Simulation summary

- (1 0 0)-oriented TaCo3 surface (I4/mmm), t_film = 7.2 Å: GGA-PBEsol electronic density of states near the Fermi level (within about 0.2 eV) 1.298 states/eV per atom, DOS spin polarization near EF -47.18 %, max. atomic spin moment ms 1.549 μ_B
- VPdTe4 (Cm), sheet, 2L: HSE06+D3(BJ) calculated Eg 0.00 eV